Crystal, Symmetry, Theory, Result
UPSe, P4/nmm, r2SCAN, d_NN(P–P) 2.76 Å; shortest U–Se bond length 2.93 Å
SrGd₂O₄, Fd3̄m, r2SCAN, shortest Gd–O bond length 2.33 Å; shortest Sr–O bond length 2.42 Å
tetragonal spinel CuRh₂O₄, -, r2SCAN, shortest Cu–O bond length 2.00 Å; shortest Rh–O bond length 2.04 Å
Pb₅I₂F₈, R3m, r2SCAN+rVV10, shortest Pb–F bond length 2.26 Å; d_NN(F–F) 2.60 Å; shortest Pb–I bond length 3.36 Å
AlVO4, C2221, r2SCAN, shortest V–O bond length 1.70 Å; shortest Al–O bond length 1.75 Å
ordered Mg₀.₂Cd₀.₈O, I4/m, r2SCAN, shortest Mg–O bond length 2.15 Å; shortest Cd–O bond length 2.30 Å
koutekite (Cu₅As₂), -, r2SCAN, shortest Cu–As bond length 2.47 Å
Ca₁₂Al₁₄O₃₃, I4̄, r2SCAN, shortest Al–O bond length 1.72 Å; shortest Ca–O bond length 2.13 Å
Sb₈Se₃, R3̄m, r2SCAN+rVV10, shortest Sb–Se bond length 2.84 Å; d_NN(Sb–Sb) 2.88 Å
Cu3AsSe2S2, Fmm2, r2SCAN, shortest Cu–S bond length 2.26 Å; shortest As–S bond length 2.31 Å; shortest Cu–Se bond length 2.40 Å
MgZn2As2, P-3m1, r2SCAN, shortest Zn–As bond length 2.50 Å; shortest Mg–As bond length 2.83 Å
SrAg₂O₄, I4₁/a, r2SCAN, shortest Ag–O bond length 2.00 Å; shortest Sr–O bond length 2.59 Å
quadruple perovskite ErCu₃Fe₄O₁₂, -, r2SCAN+U, shortest Cu–O bond length 1.86 Å; shortest Fe–O bond length 1.99 Å; shortest Er–O bond length 2.56 Å
Ga₂Se₃, I4₁md, r2SCAN+rVV10, shortest Ga–Se bond length 2.36 Å
Sr₂NdTaO₆, P2₁/c, r2SCAN, shortest Ta–O bond length 2.00 Å; shortest Nd–O bond length 2.34 Å; shortest Sr–O bond length 2.50 Å
Bi₂Ge₂S₅, P3̄m1, r2SCAN+rVV10, shortest Bi–S bond length 2.71 Å; shortest Ge–S bond length 2.71 Å